DFT results

a-InGaZnO₄ (low density, 5.53 g/cc), O atom (bonded to 1 In, 2 Ga and 1 Zn; 3.91 Å from the defect) at an O vacancy (charge 0; the missing O was bonded to 2 In and 1 Zn; nearest metals In at 1.6 Å, In at 1.9 Å, Zn at 3.4 Å, Zn at 3.4 Å and Zn at 3.5 Å) by r2SCAN meta-GGA (remark: such values missed their lab check; a learned potential made the glass) => ¹⁷O quadrupolar coupling constant C_Q 3.63 MHz, asymmetry parameter of the nuclear quadrupole interaction 0.28